Simulation summary

hexagonal Nb2AlC(0001) deposited on hexagonal AlN(0001)A was studied in r2SCAN+rVV10 (remark: this method failed a lab check: work of separation), where its work of separation equals 4.50 J/m².